First-principles data

PBE predicts that Cd5Pb3Te8 [No. 8] has an average electron effective mass of 0.23 mₑ.
PBE gives Pb3Zn2S4Se [R3m] an average electron effective mass of 0.27 mₑ.
WC gives CuNbO3 [No. 167] an average electron effective mass of 0.50 mₑ.
vdW-DF gives rutile titania (strained +1.8% in shear between [110] and [001]) (remark: doubtful) an average electron effective mass of 0.94 mₑ. When unstrained TiO2 (anatase, I41/amd) is measured, the electron mass is 1 m_e (smallest effective mass, slightly oxygen-deficient).
PBEsol predicts that 6H-carborundum [No. 186] (-1.2% equibiaxial strain in (11-20)) has an average electron effective mass of 0.44 mₑ. When unstrained SiC (6H, P63mc) is measured, the electron mass is 0.69 m_e.
PBEsol gives hafnium orthosilicate (HfSiO4) [No. 3] an average electron effective mass of 0.59 mₑ.
PBEsol predicts that CdHg5S6 [P1] has an average electron effective mass of 0.56 mₑ.
PBE gives a nanosheet of ordered In0.5Ga0.5Se (isotropic in-plane strain of +1.5%) an average electron effective mass of 0.16 mₑ.
PBE+D3(BJ) gives LiBeBi [No. 129] an average electron effective mass of 0.33 mₑ.
rVV10 gives GeBiSb3Te7 [No. 156] (remark: doubtful: the gap is so narrow that the bands may be inverted) an average electron effective mass of 0.10 mₑ.
PBEsol predicts that Cs3AgO [No. 194] has an average electron effective mass of 0.59 mₑ.
PBE+D3(BJ) predicts that antimony sulfide iodide (SbSI) [No. 62] (uniaxial [001] strain of +2.25%) has an average electron effective mass of 0.34 mₑ.
SCAN gives GaBP2 [R3m] an average electron effective mass of 0.37 mₑ.
r2SCAN+rVV10 predicts that LiGaGe-type lithium zinc antimonide (external pressure of 6 GPa) has an average electron effective mass of 0.32 mₑ.
r2SCAN gives BaSrZr2O6 [No. 25] an average electron effective mass of 0.52 mₑ.
GFN1-xTB (tight binding) gives SnSi5C6 [No. 156] an average electron effective mass of 0.83 mₑ.